{"formula": "La3Ag4In4", "sg": "Immm, no. 71", "xc": "r2SCAN meta-GGA", "number of electrons in occupied 5s states per In atom": 1.2, "In 5s-band center vs. EF (occupied states) [eV]": -5.71, "number of electrons in occupied 5p states per In atom": 2.3, "In 5p-band center vs. EF (occupied states) [eV]": -2.43}
{"formula": "Ti2AuGa2", "sg": "P4/mbm, no. 127", "xc": "r2SCAN meta-GGA", "number of electrons in occupied 4p states per Ga atom": 2.6, "Ga 4p-band center vs. EF (occupied states) [eV]": -3.49}
{"formula": "ZrRhPdPt", "sg": "Pmmm, no. 47", "xc": "r2SCAN meta-GGA", "number of electrons in occupied 5d states per Pt atom": 8.9, "Pt 5d-band center vs. EF (occupied states) [eV]": -3.48}
{"formula": "ScPuO4", "sg": "R-3m, no. 166", "xc": "r²SCAN+U", "number of electrons in occupied 3d states per Sc atom": 1.1, "centroid of the occupied Sc 3d PDOS (E_VBM = 0) [eV]": -2.96, "number of electrons in occupied 6d states per Pu atom": 1.4, "centroid of the occupied Pu 6d PDOS (E_VBM = 0) [eV]": -3.88, "number of electrons in occupied 5f states per Pu atom": 4.7, "centroid of the occupied Pu 5f PDOS (E_VBM = 0) [eV]": -1.47}
{"formula": "LaNiPdSnSb", "sg": "P4/nmm", "xc": "r2SCAN meta-GGA", "number of electrons in occupied 5s states per Sb atom": 1.5, "Sb 5s-band center vs. EF (occupied states) [eV]": -10.04, "number of electrons in occupied 5p states per Sb atom": 3.5, "Sb 5p-band center vs. EF (occupied states) [eV]": -3.42}
{"formula": "SrY2AgAu2In3", "sg": "Amm2, no. 38", "xc": "r2SCAN meta-GGA", "number of electrons in occupied 4d states per Y atom": 2.1, "Y 4d-band center vs. EF (occupied states) [eV]": -2.38, "number of electrons in occupied 4d states per Ag atom": 9.7, "Ag 4d-band center vs. EF (occupied states) [eV]": -5.41, "number of electrons in occupied 5d states per Au atom": 9.6, "Au 5d-band center vs. EF (occupied states) [eV]": -4.98}
{"formula": "RbTlCO3", "sg": "C2/m, no. 12", "xc": "r2SCAN meta-GGA", "number of electrons in occupied 2p states per C atom": 1.4, "centroid of the occupied C 2p PDOS (E_VBM = 0) [eV]": -5.81, "number of electrons in occupied 2p states per O atom": 4.8, "centroid of the occupied O 2p PDOS (E_VBM = 0) [eV]": -3.00}
{"formula": "rubidium hexafluoroantimonate", "sg": "R-3, no. 148", "xc": "r2SCAN meta-GGA", "number of electrons in occupied 4p states per Rb atom": 6.0, "centroid of the occupied Rb 4p PDOS (E_VBM = 0) [eV]": -5.62, "number of electrons in occupied 5s states per Sb atom": 0.6, "centroid of the occupied Sb 5s PDOS (E_VBM = 0) [eV]": -6.45, "number of electrons in occupied 5p states per Sb atom": 0.8, "centroid of the occupied Sb 5p PDOS (E_VBM = 0) [eV]": -3.25}
{"formula": "K2Mo3As3", "sg": "P-6m2, no. 187", "xc": "r²SCAN+rVV10", "number of electrons in occupied 3p states per K atom": 6.0, "K 3p-band center vs. EF (occupied states) [eV]": -14.64, "number of electrons in occupied 4d states per Mo atom": 5.2, "Mo 4d-band center vs. EF (occupied states) [eV]": -2.25, "number of electrons in occupied 4s states per As atom": 1.7, "As 4s-band center vs. EF (occupied states) [eV]": -10.62}
{"formula": "Ag7PbF12", "sg": "Cm, no. 8", "xc": "r2SCAN meta-GGA", "number of electrons in occupied 2p states per F atom": 5.7, "F 2p-band center vs. EF (occupied states) [eV]": -4.08}
{"formula": "SrPdAlSi2", "sg": "I-4m2, no. 119", "xc": "r2SCAN meta-GGA", "number of electrons in occupied 4d states per Pd atom": 9.4, "Pd 4d-band center vs. EF (occupied states) [eV]": -3.76, "number of electrons in occupied 3p states per Al atom": 2.2, "Al 3p-band center vs. EF (occupied states) [eV]": -4.43, "number of electrons in occupied 3p states per Si atom": 3.2, "Si 3p-band center vs. EF (occupied states) [eV]": -3.41}
{"formula": "Mn3Ni", "sg": "Pmmn, no. 59", "xc": "r2SCAN meta-GGA", "number of electrons in occupied 3d states per Mn atom": 5.6, "Mn 3d-band center vs. EF (occupied states) [eV]": -3.30, "number of electrons in occupied 3d states per Ni atom": 8.9, "Ni 3d-band center vs. EF (occupied states) [eV]": -2.14}
{"formula": "YScZn2Sn2", "sg": "P6_3/mmc, no. 194", "xc": "r2SCAN meta-GGA", "number of electrons in occupied 4d states per Y atom": 2.1, "Y 4d-band center vs. EF (occupied states) [eV]": -2.47, "number of electrons in occupied 3d states per Sc atom": 2.1, "Sc 3d-band center vs. EF (occupied states) [eV]": -2.07, "number of electrons in occupied 3d states per Zn atom": 9.9, "Zn 3d-band center vs. EF (occupied states) [eV]": -8.00}
{"formula": "PbAsO2Cl", "sg": "P2_12_12_1, no. 19", "xc": "r2SCAN meta-GGA", "number of electrons in occupied 4p states per As atom": 1.7, "centroid of the occupied As 4p PDOS (E_VBM = 0) [eV]": -3.64, "number of electrons in occupied 2p states per O atom": 4.9, "centroid of the occupied O 2p PDOS (E_VBM = 0) [eV]": -3.08, "number of electrons in occupied 3p states per Cl atom": 5.5, "centroid of the occupied Cl 3p PDOS (E_VBM = 0) [eV]": -1.56}
{"formula": "Sc4IrGa3", "sg": "Pmm2, no. 25", "xc": "r2SCAN meta-GGA", "number of electrons in occupied 4p states per Ga atom": 2.5, "Ga 4p-band center vs. EF (occupied states) [eV]": -2.48}
{"formula": "TiIr6Al5", "sg": "Immm, no. 71", "xc": "r2SCAN meta-GGA", "number of electrons in occupied 3d states per Ti atom": 2.8, "Ti 3d-band center vs. EF (occupied states) [eV]": -3.76, "number of electrons in occupied 5d states per Ir atom": 8.1, "Ir 5d-band center vs. EF (occupied states) [eV]": -3.92, "number of electrons in occupied 3p states per Al atom": 2.2, "Al 3p-band center vs. EF (occupied states) [eV]": -5.33}